Computed values

Crystal; System; Functional; Remark; Co 2p3/2 XPS peak position on a Fermi-referenced binding-energy scale calibrated with one measured line [eV]
bare Co(0001) surface; "surface Co atom (bonded to 9 Co, and to N and Si of the adsorbate; 0.2 Å above the adsorbate-free surface's top heavy atom; one of 2 alike) beside reacted SiH(NMe2)3 (split into C6H18N3Si (on Co) and H (on Co)), adsorption density 1.19 nm⁻²"; r2SCAN ΔSCF on r2SCAN+rVV10 geometries; "its lab check passed, but had no case like this; its calibration, in a metal, may not carry over; other products may be lower; about the mean of a spin-split line"; 778.41